Computed values

Yb₂Au (#62) was studied in DFT (r2SCAN), where its second-order elastic constant C44 equals 19.6 GPa, its second-order elastic constant C55 equals 13.7 GPa and its second-order elastic constant C66 equals 26.6 GPa.